Computed values

At the r2SCAN+rVV10 level, the etch step (*Ge)(*GeH)2GeI + I(g) → (*GeH)2GeI2 + *Ge• (I• breaking the Ge-Ge back bond) on Ge(110) with one H bonded to every outermost Ge atom (1.36 nm² cell) shows a bond distance of the new Ge–I bond in the final state of 2.57 Å.